Q: What does r2SCAN give for AlGaY₄Zn₂ (No. 166)?
A: The average volume per atom is 22.9 A^3/atom.

Task: estimate the r2SCAN result for ordered Na₀.₃₇₅Li₀.₆₂₅Cl (No. 166).
Answer: average volume per atom 18.7 A^3/atom